Crystal	System	Method	Remark	Bader net atomic charge of the reacting O at the saddle point [e]	Bader net atomic charge of the reacting Si at the saddle point [e]	Bader net atomic charge of the reacting Hf at the saddle point [e]	Bader net atomic charge of the reacting N at the saddle point [e]
a-SiO2 (4.1 OH/nm²)	reaction O-[C3H9Si]* + HfCp(NMe2)3 → O-Hf(C5H5)(NMe2)2* + [C3H9Si]NMe2 (HfCp(NMe2)3 = (cyclopentadienyl)tris(dimethylamido)hafnium) at a full inhibitor layer of (dimethylamino)trimethylsilane (bound by SiMe3(NMe2) + H* → SiC3H9* + C2H7N; 2.8 per nm²), less one molecule per cell,, 1.45 nm² of surface per supercell	r2SCAN+rVV10	one patch of a glass that a learned potential made; the slab has a lower form	-1.62	2.94	2.37	-1.32